| compound | space group | system | method | remark | surface energy [J/m^2] |
|---|---|---|---|---|---|
| (01-12) NiCoZr2GeSb surface | R3m, rhombohedral | spin-paired calculation | r2SCAN meta-GGA | may be polar | 1.98 |
| (0 0 1) RuBiTe surface | P21/c, monoclinic | - | r2SCAN+rVV10 | - | 1.15 |
| HgGe5Si2SbAs | P3m1 | (11-20) surface | r2SCAN meta-GGA | - | 0.92 |
| (0 0 1) NbZrMnK5O5F6 surface | P4, tetragonal | - | r2SCAN+U+rVV10 | - | 0.30 |
| (4 1 1) NF3 surface | I-43d, cubic | - | r2SCAN+rVV10 | - | 0.07 |
| (1 1 0) Ga2MgSiN4 surface | Pmn21, orthorhombic | - | r2SCAN meta-GGA | - | 1.80 |
| (0 1 0) Sn2BiTe3 surface | Cmcm, orthorhombic | - | r2SCAN+rVV10 | - | 0.27 |
| (1 0 0) Sn3La4 surface | I-43d, cubic | - | r2SCAN meta-GGA | - | 0.90 |
| CuNi2O4 | Fd-3m | (311) surface | r2SCAN meta-GGA | - | 1.25 |
| (1 1 0) PON surface | Ima2, orthorhombic | - | r2SCAN meta-GGA | - | 1.03 |
| (1 1 1) CoFeB surface | Fmmm, orthorhombic | - | r2SCAN meta-GGA | - | 2.70 |
| (1 5 -1) Al2GaZn4Au3Li10As10 surface | C2, monoclinic | - | r2SCAN meta-GGA | may be polar | 0.52 |